With GGA-PBEsol, we obtain for anhydrite (anhydrous calcium sulfate) (uniaxial [100] strain of +0.8%) a calculated Eg of 6.05 eV.

Calculations on GdScO2 in R-3m, rhombohedral (using the LuScO2 cell parameters) with PBEsol+SOC yield a net magnetization of 1.72 μB per atom.

With r²SCAN, we obtain for CsK3RbF5 in Cm a mean nearest-neighbour (NN) distance of rubidium for a coordination number of 6 of 2.804 Å and a mean nearest-neighbour (NN) distance of potassium for a coordination number of 6 of 2.708 Å.

Calculations on BeCd3S2Se2 in R3m, rhombohedral with GGA-PBEsol yield a formation enthalpy of -0.44 eV/atom.

Calculations on ordered Si0.125Ge0.875 in P-4m2, tetragonal (uniaxial [110] strain of -3%) with GGA-PBEsol yield a volume of 22.2 A^3/atom.

With r²SCAN, we obtain for AgSnSb2 in Cmmm, orthorhombic a volume of 26.2 A^3/atom.

Calculations on Mn3RhAs in P-4m2, tetragonal with LDA (remark: doubtful: it relaxed to a cell whose proportions differ from the given one's by over 8%) yield a formation enthalpy of 0.52 eV/atom.

With DD-r²SCANH, we obtain for SrHfO3 (strontium hafnium oxide) in Cmcm, orthorhombic ((010) plane strained biaxially by -1.5%) a calculated Eg of 6.84 eV. As measured, unstrained SrHfO3 (cubic perovskite, Pm-3m) has a band gap of 6.1 eV.

With HISS, we obtain for hexagonal Sb2Te (uniaxial [1-100] strain of +1.6%) (remark: doubtful) a calculated minimum direct band gap of 0.296 eV.

Calculations on LiRuPdIn in F-43m, cubic with WC yield a density of states within about 0.2 eV of the Fermi energy of 0.814 states/eV per atom and an average band velocity magnitude at EF of 3.891 10⁵ m/s.

Calculations on AlBNSb in Pmm2, orthorhombic with PET-MAD-S 1.6 (machine-learned potential) (remark: without LO-TO splitting) yield a top zone-centre optical mode of 849 1/cm.

With SCAN+rVV10, we obtain for PbGeS2 in Amm2 a formation enthalpy of -0.41 eV/atom.